Calculated properties

We ran HSE06 on HgCPN in P2$_{1}$/m, no. 11 (remark: doubtful: it includes the strain energy of another functional's geometry) and found that its E$_{mix}$ (ref. HgCN$_{2}$ and HgCP$_{2}$, both P21/c) is -244.8 meV/atom.